Computed values

We ran PBEsol on HSE06 geometries on the point defect N_Si in zinc-blende Si₀.₅Ge₀.₅ (an ordered alloy, charge 0, spin 1/2, about Td symmetry, nucleus: Si with 4 Ge at 2.40 to 2.42 Å, 6.2 Å from the atom with the most spin, mean of 12 alike) and found that its Voronoi spin population of the atom is 0.008 electrons.